1. ZrO2: monoclinic ZrO2 with 2 Al and 1 O added, and 2 Zr removed, in charge state −1, structure 7861b8: our DFT code (PBEsol) energy from the start -0.51 eV
2. BaNi2As2 (space group P4/mmm), (001) surface: r2SCAN work function 1.5 eV
3. Si: silicon with 2 Pt and 2 H added, structure b450d7: r2SCAN energy from the start -1.30 eV
4. fourfold-coordinated vacancy in polar HfO2 at Δμ(O) = −1 eV: VASP (PBEsol, Makov-Payne) (remark: Fermi level 2 eV below the conduction edge) formation energy 4.72 eV
5. WB2P4(0001) (space group P63mc): r2SCAN (remark: may be polar) surface energy 1.9 J/m2
6. MgRhSn (space group Pnma): PBEsol density 6.82 g/cm³, states at Fermi level 0.40 per eV per atom
7. Cd2GeS4 (space group I-4): r2SCAN formation energy -0.6 eV/atom
8. YNaF4 (space group P4/nbm): r2SCAN net magnetic moment 0.0 μB/atom
9. Al2Pt5Y (space group I4/mmm): r2SCAN volume 16 Å³/atom
10. GaInSb2 at +1.5% strain: PBEsol energy above the binaries 15.6 meV per atom
11. GaP, doped with 10^17.85 cm⁻³ Be, grown at 650 °C with anion share 0.57 and 10^−1 bar of hydrogen, annealed at 550 °C: HSE (33% exact exchange) defect energies in mass action log10 of the holes per cm³ 17.77, log10 of the compensating charge per cm³ 13.97, supersaturation -0.0996 eV
12. Cs2NiF6 (space group Fm-3m): DD-r2SCANH with spin-orbit coupling theoretical band gap 7.8 eV
13. CsCaHfF7 (space group Pbcm): r2SCAN volume 17 Å³/atom
14. Os(0001) surface under +2% strain at 270 °C and 10000 Pa: our DFT code (PBE) lowest exchange energy with the second layer 0.00 eV, barrier of O + H 1.63 eV, barrier of OH + H 0.86 eV, log10 of the cleaning time in seconds 1.48
15. La8NaH8S6 (space group R-3m): r2SCAN formation energy -1.6 eV/atom
16. AcOF(0001) (space group R-3m): r2SCAN+rVV10 ionization energy 5.5 eV